First-principles data

NbReSi (P31m), Al substituting for Si (6-fold site), 1 in 9 by GGA-PBE → substitution energy E_sub 0.8 eV
TiSi2TaC4 (P3m1), Pb substituting for Ti, 1 in 4 by GGA-PBEsol (remark: doubtful: it includes the strain energy of another functional's geometry) → substitution energy E_sub 4.8 eV
trigonal RuWSi (P31m), Ge substituting for Si (3-fold site), 1-in-9 replacement by r²SCAN → substitution energy E_sub 1.2 eV
tetragonal Ga2MgGeN4 (I-4), Zn substituting for Ga (site 2 of 2), 1-in-10 replacement by PET-OMat-S+D3(BJ) (machine-learned potential) → substitution energy E_sub 1.9 eV
cubic ordered Na0.25Li1.75O (P-43m), Cd substituting for Na, 1-in-4 replacement by GGA-PBEsol (remark: doubtful: it includes the strain energy of another functional's geometry) → substitution energy E_sub 3.0 eV
monoclinic Ta5Zr2C7 (C2/m), B substituting for C (site 3 of 4), 1-in-21 replacement by GGA-PBE → substitution energy E_sub 0.0 eV
mikasaite (Fe2S3O12), Co substituting for Fe (site 2 of 2), 1-in-4 replacement by GGA-PBEsol → substitution energy E_sub 1.5 eV
Hf3TiC4 (Cmmm), Zr substituting for Ti, 1 in 4 by GGA-PBEsol → substitution energy E_sub -0.2 eV
SiO2 (P6322), Ge substituting for Si, 1 in 12 by PBE+D3 → substitution energy E_sub 3.8 eV
tetragonal V2Hf2GeSi (P4mm), Zr substituting for vanadium, 1-in-8 replacement by PET-OMAD-S (machine-learned potential) → substitution energy E_sub 0.4 eV
trigonal Mo2W2S7Te (P3m1), Cl substituting for S (site 5 of 7), 1-in-21 replacement by PET-OMat-S+D3(BJ) (machine-learned potential) → substitution energy E_sub 0.8 eV
rhombohedral Sn2SbCl (R-3m), S substituting for Cl, 1-in-7 replacement by GGA-PBE → substitution energy E_sub 0.6 eV
orthorhombic ZnMg2S3 (Immm), Cu substituting for Zn, 1-in-5 replacement by MACE-MPA-0 (machine-learned potential) → substitution energy E_sub 1.3 eV
cubic ordered Al0.75In0.25N (P-43m), Cd substituting for In, 1-in-4 replacement by revTPSS (remark: doubtful: it includes the strain energy of another functional's geometry) → substitution energy E_sub 2.5 eV
monoclinic TiZrHf2N4 (P2/m), Nb substituting for Ti, 1-in-4 replacement by GGA-PBEsol (remark: doubtful: it includes the strain energy of another functional's geometry) → substitution energy E_sub 1.2 eV
trigonal GeSe2 (germanium diselenide) (P-3m1), Cr substituting for Ge, 1-in-9 replacement by rev-vdW-DF2 → substitution energy E_sub -0.9 eV